First-principles data

barium zirconium tungsten nitride BaZrWN4 (P2_1/m, no. 11), neutral Zr vacancy (V_Zr), 28-site supercell, all Δμ = 0 relative to the elemental phases / SevenNet-l3i5 (machine-learned potential) / energy of formation: 8.29 eV
Ta-V-W compound Ta2V3W (R-3m, no. 166), neutral Ta vacancy (Vac_Ta), 24-site supercell, all Δμ = 0 relative to the elemental phases / HSE (remark: doubtful: it includes the strain energy of another functional's geometry) / energy of formation: 7.85 eV
Ba-Ga compound BaGa (P6_3/mmc, no. 194), neutral Ga-on-Ba antisite defect (Ga_Ba), Ba-rich environment, 24 atoms per supercell / SCAN (remark: doubtful: it includes the strain energy of another functional's geometry) / energy of formation: 0.82 eV
cesium rhodium selenide CsRhSe2 (R3m, no. 160), neutral Se vacancy (V_Se) (site 1 of 2), 28-site supercell, all Δμ = 0 relative to the elemental phases / MACE-MPA-0 (machine-learned potential) / energy of formation: 2.23 eV
WCoGe2Si2 (P4/mmm), neutral Ge vacancy, 24-atom cell, from the pure elements / r²SCAN / energy of formation: -1.01 eV
Ni-Cu compound Ni5Cu4 (I4/mmm, no. 139), neutral Cu vacancy (V_Cu), Ni-rich environment, 27 atoms per supercell / GGA-PBEsol / energy of formation: 1.73 eV
AlB3N3As (Pm, no. 6), neutral N vacancy (V_N) (site 1 of 3), 32-site supercell, all Δμ = 0 relative to the elemental phases / HSE (remark: doubtful: it includes the strain energy of another functional's geometry) / energy of formation: 2.78 eV
scandium indium gallium nitride Sc3InGa2N6 (Amm2, no. 38), neutral In-on-Sc antisite defect (In_Sc) (site 3 of 3), 24-site supercell, all Δμ = 0 relative to the elemental phases / HSE (remark: doubtful: it includes the strain energy of another functional's geometry) / energy of formation: 4.69 eV
Pt-Ni-Cu-Al compound Pt3NiCuAl3 (R3, no. 146), neutral Pt-on-Al antisite defect (Pt_Al), 32-site supercell, all Δμ = 0 relative to the elemental phases / r²SCAN / energy of formation: 1.69 eV
W2Mo2STe7 (P1), neutral H interstitial, 24-atom cell, from the pure elements / DFT-LDA (remark: doubtful: it includes the strain energy of another functional's geometry) / energy of formation: 0.01 eV
ordered InAs0.4Sb0.6 (Cm, no. 8), neutral interstitial O (O_i), 30-site supercell, all Δμ = 0 relative to the elemental phases / BEEF-vdW (remark: doubtful: it includes the strain energy of another functional's geometry) / energy of formation: -0.88 eV
RhPd8 (I4/mmm), neutral Pd vacancy (next to 11 Pd and 1 Rh), 27-atom cell, Rh-rich / r²SCAN / energy of formation: 1.38 eV